Calculated properties

DFT-r2SCAN gives the (101) PtGaSi surface (P4/nmm) a surface energy per unit area of 1.0 J/m². r²SCAN+rVV10 predicts that KCa₄Hg₂TlC₁₆ (P-3m1) has a bulk modulus of 87 GPa. DFT-r2SCAN gives the (170) Mg₅O₄Te surface (Cmcm) (remark: perhaps lowered by a distortion) a surface energy per unit area of 0.6 J/m². HSE06+D3 predicts that LiHgCdInS4 (P2/m) has a theoretical band gap of 2.1 eV.